First-principles data

With r2SCAN + dilute-defect thermodynamics, we obtain for the V_Al defect in Mo3Al [#223] (remark: this method missed its lab check on diffusion in compounds) an effective formation energy at 300 °C in the stoichiometric crystal of 3.08 eV, an Arrhenius formation energy at 300 °C in Al-rich material (0.2 at.% excess Al) of 4.11 eV and an Arrhenius formation energy at 300 °C in Mo-rich material (0.2 at.% excess Mo) of 2.06 eV. With optB88-vdW//rev-vdW-DF2, we obtain for the decomposition AlH3Cl* → AlH2Cl* + H* over Al-terminated γ-TiAl(110) (remark: the same calculation in rev-vdW-DF2 missed its lab check; a bond is so stretched that an adsorbate may be little more than its pieces) an Ea from the adsorbed reactant of 0.18 eV. Calculations on SiMe2Cl2 adsorbed on bare Si(100), with buckled dimers (p(2×2)) (coverage 0.85 per nm², intact) with rev-vdW-DF2//r2SCAN+rVV10 (remark: the same calculation in r2SCAN+rVV10 missed its lab check; at best metastable, as a reacted form is lower in r2SCAN+rVV10) yield a ΔE_ads (negative means binding) of -0.58 eV. With HSE06-D3//r2SCAN+rVV10, we obtain for toluene adsorbed on hydroxylated α-Al2O3(0001), with 15.3 bridging OH per nm² (not dissociated, surface concentration 0.73E14 cm-2) (remark: not checked against measurements) a ΔE_ads (negative means binding) of -0.72 eV. With r2SCAN+rVV10, we obtain for pseudomorphic Co on Rh(110) (remark: this method missed its lab check on wetting; the slab's magnetism may be an artefact; two layers have merged into one denser, buckled layer; the reference is hcp Co, though this method puts fcc lower) a ΔE per atom for adding monolayer 3 from unstrained bulk metal of -0.15 eV. With RPBE//rev-vdW-DF2, we obtain for Mo(OH)Cl4(a) → MoOCl4(a) + H(a) on the Mo(110) facet (remark: further bonds break past the saddle) an Ea from the adsorbed reactant of 0.85 eV. Calculations on Cu on Ti's site in anatase TiO2 [I41/amd] (charge 0, spin 3/2, about C2v symmetry, nucleus: Cu with 6 O at 1.96 to 2.02 Å, part of the defect and with the most spin) with r2SCAN on HSE06 geometries (remark: not checked against measurements; a lower, rearranged state exists) yield a CQ(⁶³Cu) of -4.48 MHz. With transition-state theory on ωB97M-V//r2SCAN+rVV10, we obtain for the reaction Ru(C5H5)* + H2 → RuH(C5H5)* + H* (with that H on an atom that held the fragment) on amorphous SiO2 with 4.1 OH per nm², carrying the product of O-H* + RuCp2 → O-Ru(C5H5)* + CpH (A = 1.45 nm², P = 10 Pa) (remark: not checked against measurements; one patch of a glass that a learned potential made; the precursor's own reaction is doubtful; the slab has a lower form) a log k (base 10, k in s⁻¹) for the surface reaction from the adsorbed state at 250 °C of 3.3. With DD-RSH-CAM, we obtain for the Cu_i defect in wurtzite zinc oxide (remark: a lower state may be missing; less sure for a partly filled d or f shell; the host's gap may be too wide; this method missed its lab check) a (2+/1+) thermodynamic transition level above the valence band edge of 2.58 eV and a (2+/1+) thermodynamic transition level below the conduction band edge of 1.37 eV. Calculations on an O atom (bonded to 3 In and 1 Zn; 3.97 Å from the defect) at interstitial H (charge -1; as H on metal; nearest metals Zn at 1.7 Å, In at 1.9 Å, In at 2.9 Å, Zn at 3.1 Å and In at 3.5 Å) in amorphous InGaZnO_x (In/Ga/Zn molar ratio 5/1/3) with LAK on r2SCAN geometries (remark: such values missed their lab check; a learned potential made the glass; usually not the lowest form at this charge; includes a lasting rearrangement of the glass) yield a ¹⁷O quadrupole coupling C_Q (eQV_zz/h) of 2.61 MHz. Calculations on the reaction Ru(chd)(CO)3 → Ru(chd)(CO)2* + CO* (Ru(chd)(CO)3 = tricarbonyl(1,3-cyclohexadiene)ruthenium) at a full inhibitor layer of (dimethylamino)trimethylsilane (bound by SiMe3(NMe2) → SiC5H14N* + ½ H2; 1.9 per nm²) on clean Ru(0001) (A = 1.57 nm², P = 10 Pa) with transition-state theory on rev-vdW-DF2//r2SCAN+rVV10 (remark: not checked against measurements; from a constrained structure, not a true saddle; the inhibitors move aside, over an unknown barrier; the rate leaves out the wait in a deeper state, so may be far too fast; the top may be a constrained point on the way into the layer; with estimated vibrations) yield a log10 of the net turnover frequency in s⁻¹ at 150 °C, neglecting competing reactions of 0.0, a log10 of the net turnover frequency in s⁻¹ at 250 °C, neglecting competing reactions of -0.4 and a log10 of the net turnover frequency in s⁻¹ at 350 °C, neglecting competing reactions of -0.6. With LAK on r2SCAN geometries, we obtain for an O atom (bonded to 1 In and 3 Zn; 2.99 Å from the defect) at an O vacancy holding one H (charge -1; as H on metal; the missing O was bonded to 1 In, 1 Ga and 1 Zn; nearest metals Zn at 1.9 Å, In at 2.2 Å, Ga at 2.4 Å, Ga at 3.0 Å and Ga at 3.4 Å) in amorphous InGaZnO_x (In/Ga/Zn molar ratio 2/1/1) (remark: such values missed their lab check; a learned potential made the glass; metals trap two of the electrons, and in HSE06 such forms are almost never as stable as charge +1; includes a lasting rearrangement of the glass) a ¹⁷O quadrupole coupling C_Q (eQV_zz/h) of -2.36 MHz. Calculations on the gas-phase reaction ZnCl(NEtMe) → Zn(NEtMe) + Cl with a collision-limit estimate on ωB97M-V//PBE0-D3(BJ) (remark: not checked against measurements) yield a maximum possible log10 k∞ at 200 °C, k∞ in s⁻¹ of -33.0, a maximum possible log10 k∞ at 300 °C, k∞ in s⁻¹ of -24.2 and a maximum possible log10 k∞ at 400 °C, k∞ in s⁻¹ of -18.1. Calculations on an O atom (bonded to 3 Al at 1.76 to 2.08 Å; 4.8 Å from the defect's centre; 3.5 Å into the amorphous Al2O3 from the interface) at an O vacancy (charge 0; 5.4 Å into the amorphous Al2O3 from the interface) in a stack of amorphous-Al2O3/β-Ga2O3(-201) stack with r2SCAN ΔSCF on HSE06 geometries (remark: atoms' shifts narrowly missed their lab check; one small model of the interface; the glass has partly ordered) yield an O 1s core-level shift relative to the same atom in the defect-free structure of -0.07 eV. With ωB97M-V/SMD//B3LYP-D4 with no outer waters, we obtain for ligand exchange between [SbF2(OH)4]⁻ and HF yielding [SbF3(OH)3]⁻ and H2O in aqueous solution (remark: not checked against measurements, and ωB97M-V/SMD's mean absolute error on binding constants is 8.1 log units) a log Keq at 25 °C of 6.5 and a standard reaction Gibbs energy at 25 °C of -37.1 kJ mol⁻¹. Calculations on the third transition state in the aqueous cleavage of the Si-N bond of Si(NH2)2(OH)-NHSiH3 (a cluster model of silicon nitride) by H2O2 (keeping its O-O bond) (3 further explicit waters, etchant at 1 mol/L, associative path; at this point: H transfer) with ωB97M-V/SMD//B3LYP-D4 yield a Wiberg bond order between the central Si and the leaving N of 0.42, an intrinsic atomic orbital partial charge on the central silicon atom of 1.76 e and an IAO charge on the leaving N of -0.94 e.